zeta-Nb₂O₅, interstitial platinum atom (Ptᵢ) by r2SCAN with HSE06 band edges (remark: a lower state may be missing; the carriers may be the host's own; a charge may not be stable; a further charge may be stable) → most positive stable charge state 6 e
rhombohedral LaAlO3 (R-3c), interstitial Fe by r2SCAN with HSE06 band edges (remark: a lower state may be missing) → most positive stable charge state 3 e, lowest stable charge state q 0.00 e
ordered In₀.₂₅Al₀.₇₅P (P4̄3m), substitutional iodine on the phosphorus site (I_P), atomically ordered alloy by HSE06 (remark: a further charge may be stable) → most positive stable charge state 2 e, lowest stable charge state q 0.00 e
Al4Sb3As (P-43m), B on Sb's site, an ordered alloy by r2SCAN+rVV10 with HSE06 band edges (remark: a further charge may be stable) → most positive stable charge state 0.00 e, lowest stable charge state q -2 e
CdTe, substitutional hydrogen on the tellurium site (H_Te) by HSE06 (remark: this method missed its lab check) → most positive stable charge state 1 e, lowest stable charge state q -1 e
ordered Hf₀.₅Zr₀.₅O₂ (P2₁), substitutional gold on the hafnium site (Au_Hf), atomically ordered alloy by DD-RSH-CAM → most positive stable charge state 1 e, lowest stable charge state q -3 e
stibnite Sb₂S₃, substitutional potassium on the antimony site (K_Sb), 4c site, 6-fold coordinated by sulfur, average site–S distance 2.84 Å by HSE06 (remark: a further charge may be stable) → most positive stable charge state 0.00 e, lowest stable charge state q -2 e
ZrSiO4 (I41/amd), Mo on Si's site by r2SCAN with HSE06 band edges → most positive stable charge state 2 e